First-principles data

Q: What does DFT (r2SCAN) give for HgZn4SSe4 (space group R3m, No. 160) (-1% biaxial strain in the (10-10) plane)?
A: The volume is 23.0 Å³/atom.

Q: What does DFT (LDA) give for TaHfV2N4 (space group Pmm2, No. 25)?
A: The volume is 9.7 Å³/atom.

Task: estimate the MACE-MPA-0 (machine-learned potential) result for Sr3Sc4O9 (space group R-3, No. 148).
Answer: volume 14.1 Å³/atom

Task: estimate the r²SCAN+D3(BJ)+SOC result for InScAl3N5 (space group R3m) (-1.2% uniaxial strain along [0001]).
Answer: volume 12.0 Å³/atom